DFT results

When Ti3MoW2Se12 (P-62m) is calculated with DFT-LDA (remark: doubtful: the average over energy may be far from the value at the Fermi level itself, and can even change the other way), the DOS within ~0.4 eV of EF is 0.295 states/eV per atom. When the neutral Nb vacancy (site 5 of 5) in Nb5C2N3 (Cm) (30-atom host supercell) is calculated with DFT (PBE), the DOS within ~0.4 eV of EF is 0.417 states/eV per atom. When a (11-20)-oriented In2PAs surface (P3m1) (4.2-Å-thick slab) is calculated with DFT (PBEsol), the ionization potential is 5.45 eV. We ran DFT (PBEsol) on SrMn2P2 (P-3m1) and found that its V/N is 17.4 Å^3/atom. We ran DFT (PBE) on a neutral Ga vacancy in GaIn3N4 (P-43m) (32-atom cell, from the pure elements) and found that its E_form is 6.98 eV. When La4Al3GaO12 (R-3) is calculated with DFT (PBEsol), the heat of formation is -3.25 eV atom⁻¹. We ran HSE06@PBE on K2TaNbO6 (P4/mmm) and found that its calculated widest band gap in the vicinity of the Fermi level is 3.494 eV and its calculated E_LUMO − E_HOMO is 3.494 eV. Experimentally, KTa0.5Nb0.5O3 (alloy) has a band gap of 3.6 eV. We ran PBEsol+D3(BJ) on InGaPSb (Pm) (remark: doubtful: it includes the strain energy of another functional's geometry) and found that its heat of formation is -0.10 eV atom⁻¹. We ran DFT (PBEsol) on a Pd dopant on a Pt site (site 3 of 4) in NbMoPt4Si6 (Pm) (1-in-8 replacement) and found that its substitution energy is 0.35 eV. We ran DFT (PBEsol) on SiGe (P1) and found that its unit cell dimension a is 3.932 Å, its lattice parameter b is 5.554 Å and its length of lattice vector c is 10.39 Å. We ran HSE06@PBE on Ga2AlPAs2 (P3m1) and found that its calculated band gap Eg is 1.54 eV. We ran DFT (PBE) on a (100)-oriented Ni2GeSi surface (P2_1) (4.6-Å-thick slab) and found that its electron work function is 4.43 eV. We ran revPBE on an As dopant on a Se site (next to 4 Mg and 2 Zn) in MgZnSe2 (P4/mmm) (1-in-16 replacement) and found that its DOS within ~0.4 eV of EF is 0.203 states/eV per atom. When Ti2TaRuO8 (Immm) is calculated with DFT (PBEsol), the V/N is 10.7 Å^3/atom. When a Ta dopant on a Mo site (next to 6 Se) in MoSSe (P-6m2) (1-in-8 replacement) is calculated with rev-vdW-DF2, the unit cell dimension a is 3.251 Å, the length of lattice vector c is 12.61 Å, the ⟨dNN⟩ (dopant site, 6-fold coordination) is 2.558 Å and the volumetric strain based on volume per atom is 0.656 %. When a (11-20)-oriented PbGe2C surface (P-6m2) (7.9-Å-thick slab) is calculated with PET-MAD-S 1.6 (machine-learned potential), the surface formation energy is 0.75 J/m2.